Computed values

r2SCAN meta-GGA run on Cu in place of an interfacial Al atom in the Al3Sc(111)/Ru(0001) coincidence cell, most stable site, solute coverage 1 per 0.87 nm², surface-cell ratio 3:13, rotation angle 16.1°, Ru strain 2.7% and 2.7% (remark: an idealized interface, with no sites tried inside the Ru) finished: r_min(Cu–Al) measured from the solute = 2.78 Å, r_min(Cu–Sc) measured from the solute = 2.85 Å, atoms-in-molecules (AIM) charge of the Cu solute atom = -0.94 e, Cu solute Voronoi volume = 16.6 Å^3